Calculations on TiV₂O₄ (100) (Fd3̄m, cubic) (outermost layer half a plane of V₂O₄, subsurface Ti, from the bulk band edges) with HSE yield an electron affinity of 2.9 eV. Calculations on Ba₃SiO (011) (Imma, orthorhombic) (outermost layer half a plane of Ba, subsurface O, from the bulk band edges) with HSE yield an electron affinity of 1.7 eV.